Calculated properties

AuIn₄PdSb₄ [C222], (010) slab, 11.8 Å thick film; GGA-PBEsol (remark: doubtful); density of states within about 0.2 eV of the Fermi level 0.440 states/eV per atom